First-principles data

| Crystal | Symmetry | System | experiment | Theory | Remark | Result |
|---|---|---|---|---|---|---|
| (110)-oriented tetragonal CdAg<sub>2</sub>Li surface | P4/mmm | 6.8 Å film | - | DFT (PBEsol) | - | mean distance to the nearest neighbour 2.688 Å; distance between the film's outermost nuclei 5.101 Å; shortest distance between two atoms 2.590 Å |
| (110)-oriented tetragonal Sr<sub>2</sub>SeS surface | P4/mmm | 12.4 Å film | - | PBE+D3(BJ) | - | electron affinity 2.14 eV |
| rhombohedral InS | R3m | freestanding sheet, 1 layer | - | PBE+D3(BJ) | - | mean distance to the nearest neighbour 2.537 Å; height between the outermost atoms 5.191 Å; lattice constant a 3.875 Å |
| trigonal Ge<sub>5</sub>Si<sub>2</sub>C | P3m1 | V<sub>Si</sub><sup>×</sup> (next to 4 Ge), under -0.5% of biaxial strain in the (0001) plane (on the ordered crystal's own axes), 32-atom cell, from the pure elements | - | DFT-LDA | - | defect formation energy 1.56 eV |
| orthorhombic Pt<sub>2</sub>SiGe | Pmc2<sub>1</sub> | - | - | DFT (PBE) | - | density of states within about 0.4 eV of the Fermi level 0.266 states/eV per atom; energy of mixing from PtSi and PtGe in the Pnma structure 14.05 meV/atom |
| rhombohedral Nb<sub>2</sub>TaN<sub>3</sub> | R32 | - | - | r2SCAN meta-GGA | - | energy of mixing from TaN and NbN in the P-6m2 structure -2.770 meV/atom |
| Hf6C5 | C2/m | Cl substituting for C (site 3 of 3), 6.67% Cl | - | r2SCAN meta-GGA | - | density of states within about 0.4 eV of the Fermi level 0.266 states/eV per atom |
| vacancy-ordered double perovskite SnCs<sub>2</sub>Cl<sub>6</sub> | Fm-3m | - | refractive index = 1.672 (cubic, at 589 nm) | DFT (PBEsol) | - | mean electronic relative permittivity 2.974; long-wavelength refractive index (mean over directions) 1.725; birefringence (extraordinary less ordinary index) 0.000 |
| tetragonal AlAg | I4<sub>1</sub>/amd | - | - | RPBE | - | density of states within about 0.2 eV of the Fermi level 0.352 states/eV per atom; mean Fermi velocity 10.35 10⁵ m/s |
| monoclinic NbHf<sub>3</sub>N<sub>4</sub> | C2/m | - | - | SevenNet-0 (machine-learned potential) | - | shear modulus (Hill average) 94.51 GPa; Young's modulus (Hill average) 257.1 GPa; Poisson's ratio (Hill average) 0.360 |
| (100)-oriented tetragonal GeSiO<sub>4</sub> surface | P-42<sub>1</sub>m | 8.6 Å film | - | DFT-LDA | doubtful: it includes the strain energy of another functional's geometry | surface energy 1.46 J/m² |
| (11-20)-oriented rhombohedral Zn<sub>2</sub>HgMg<sub>2</sub>Te<sub>5</sub> surface | R3m | 4.5 Å film | - | DFT (PBE) | - | calculated band gap 2.13 eV |
| MgZn2S2Se | I-4m2 | (100) surface, 6.0 Å film | - | PET-OMat-S (machine-learned potential) | - | surface energy 0.45 J/m² |
| TiWC<sub>2</sub> | - | slab model of the (11-20) surface, about 8 Å thick ({110} on the underlying cubic axes), with Nb for the outermost Ti | - | DFT (PBE) | - | work function 4.09 eV |
| orthorhombic ZrK<sub>2</sub>O<sub>3</sub> | Pnma | - | - | MACE-MPA-0+D3(BJ) (machine-learned potential) | - | energy of formation -2.65 eV per atom |
| NbN | - | slab model of the (11-20) surface, about 8 Å thick | - | DFT (PBE) | - | density of states within about 0.2 eV of the Fermi level 0.524 states/eV per atom |